First-principles data

When tetragonal Au₁₂PtPd₃ (P4/mmm) is calculated with r²SCAN, the wavelength of the dip in reflectivity is 520 nm and the reflectance at the dip minimum is 49 %.